Computed values

arsenic substituted for silicon at the (112)[1-10] symmetrical tilt grain boundary in C11b-structured WSi<sub>2</sub>, one solute per 0.82 nm² of boundary area; r²SCAN (remark: not checked against measurements; the solute relaxes over 1 Å off that site); E<sub>seg</sub> at the most stable segregation site, relative to a substitutional site in bulk WSi<sub>2</sub> (negative if bound): -0.80 eV